Computed values

formula  space group  case  functional  remark  result  experimental value
cubic intermetallic ScCuPb  F-43m, #216  -  TM  -  average volume per atom 20.4 Å3/atom  -
monoclinic Ba3SrZn2P2Sb2  Pm, #6  -  DFT-LDA  doubtful  effective mass of electrons 0.53 mₑ  -
MgCd2WN4  I-42m  -  DFT (PBEsol)  -  Debye temperature (elastic) 345.2 K  -
tetragonal CuO (copper monoxide)  P42/mmc, #131  +1.5% biaxial strain in the (100) plane  HSE06 hybrid DFT  -  theoretical band gap Eg 0.00 eV  -
Ba3CaBiTe2Br  Immm  -  r2SCAN meta-GGA  doubtful  effective mass of electrons 0.39 mₑ  -
cubic Mg4SnSiO8  F-43m, #216  -  r2SCAN meta-GGA  -  density ρ 4.262 g/cm3; average nearest-neighbor distance ⟨dNN⟩ 1.868 Å; a 8.338 Å; mean interatomic distance between silicon and its 4 nearest neighbouring atoms 1.690 Å; mean interatomic distance between tin and its 4 nearest neighbouring atoms 1.938 Å  -
cubic intermetallic NaCaBi  F-43m, #216  -  DFT-LDA  -  C44 15.07 GPa; VRH Poisson's ratio 0.280; vL (polycrystal) 3.300 km s⁻¹; polycrystalline transverse sound velocity 1.825 km s⁻¹; Debye temperature (elastic) 189.6 K  -
Ni2CuGa  P4/mmm  -  optB88-vdW  -  near-Fermi-level density of states (DOS, window half-width ≈ 0.2 eV) 0.318 states/eV per atom  -
BaRhAl2  R-3m  -  r2SCAN meta-GGA  -  basal-plane resistivity due to electron-phonon scattering at 300 K 21.06 μΩ cm; ρph(300 K) along c 201.5 μΩ cm; electron-phonon mass enhancement parameter λ 0.660; electronic MFP λe (T = 300 K) 4.701 nm  -
GaBNP  Pmc21  -  HSE06 hybrid DFT  doubtful: it includes the strain energy of another functional's geometry  ΔEf -0.35 eV atom⁻¹  -
wurtz-stannite MgCu2SiS4  -  -1.2% biaxial strain in the (010) plane  DFT-LDA  -  theoretical band gap Eg 1.76 eV  unstrained MgCu2SiS4 (orthorhombic, Pmn21): band gap 3.2 eV
KMgBO3  C2/c  -  SevenNet-0 (machine-learned potential)  -  min. optical phonon freq. at Γ (imag. as negative) 84.88 cm⁻¹  -
tetragonal intermetallic Zr2AuAg  P4/mmm, #123  on the lattice of Zr2AuZn  DFT-LDA  -  near-Fermi-level density of states (DOS, window half-width ≈ 0.2 eV) 1.013 states/eV per atom; Fermi-surface average of vF 4.565 10⁵ m/s  -
rhombohedral BaB2HfO6  R-3, #148  -  LMBJ  -  theoretical band gap Eg 6.93 eV  -
FrRuCl2F4  P-1  -  DFT (PBEsol)  not the ground state; doubtful  effective mass of electrons 1.84 mₑ  -
Sn3Se4Te2  P-3m1  -0.8% uniaxial strain along [11-20]  r²SCAN+D3(BJ)+SOC  -  theoretical band gap Eg 0.00 eV  -